Simulation summary

* Sc$_{5}$BiTe$_{4}$ (Immm, No. 71), neutral Bi$_\text{Sc}$ defect (site 2 of 3), 30-site supercell: PBEsol density of states within about 0.4 eV of the Fermi level 0.670 states/eV per atom
* HfNi$_{4}$P$_{2}$ (P4$_{2}$/mnm, No. 136): r2SCAN+rVV10 volume 11.8 Å³ per atom
* Sr$_{2}$HfTe$_{4}$ (Pbam, No. 55): LDA hole mass (harmonic mean over directions) 0.331 m_e
* BaPd$_{2}$Al (R-3m, No. 166), Pb$_\text{Al}$ defect, 1-in-8 replacement: PET-OMat-S (machine-learned potential) substitution energy 0.98 eV
* SrRh$_{2}$Al$_{2}$ (P4/nmm, No. 129): PBEsol volume 18.7 Å³ per atom
* HfZrS3Te (P-3m1), Br substituting for S (site 3 of 3), 1 in 18: r2SCAN+D3(BJ) lattice constant a 3.718 Å, lattice constant c 24.69 Å, mean distance from the doped site to its 3 nearest neighbours 2.813 Å, change in volume per atom 0.501 %
* MoNiAs (P-62m, No. 189), Ge$_\text{As}$ defect (3-fold site), 1-in-9 replacement: HSE06 density of states within about 0.4 eV of the Fermi level 0.483 states/eV per atom
* BaRhPdSb$_{2}$, (100)-oriented slab, about 9 Å thick, orientation given in the ordered crystal's axes, with cobalt in place of the outermost rhodium: PBEsol work function 3.77 eV
* VSnS$_{2}$Se$_{2}$ (Pm, No. 6), 2D sheet, 1 layer thick: r²SCAN net moment 0.19 μB per atom
* tetragonal AgTaO$_{3}$(100) slab, 5.5 Å thin film: mTASK electron affinity 1.55 eV
* Ga$_{3}$Se$_{2}$S (P3m1, No. 156): r2SCAN+D3(BJ) lattice constant a 3.697 Å, lattice constant c 23.82 Å
* monoclinic CaC$_{2}$-III: PBE0-1/3 calculated widest gap near the Fermi level 4.917 eV, calculated gap between filled and empty levels 4.917 eV
* zinc blende AlN, Ag$_\text{Al}$ defect, 1-in-27 replacement: PBEsol+U net spin moment of the cell 2 μB, largest spin moment on one atom 0.348 μB
* RuIr$_{2}$Si$_{2}$(10-11) slab (P-3m1, No. 164), 11.4 Å thin film: HSE06 (remark: doubtful: it includes the strain energy of another functional's geometry) surface energy 2.30 J/m²
* MnAsSeS$_{3}$ (P-1, No. 2): LDA (remark: doubtful: it includes the strain energy of another functional's geometry) energy of mixing from MnAsSe4 and MnAsS4 in the C2/m structure 8.770 meV/atom
* PbSnSe$_{2}$ (P4/nmm, No. 129): PET-MAD-S 1.6 (machine-learned potential) volume 28.8 Å³ per atom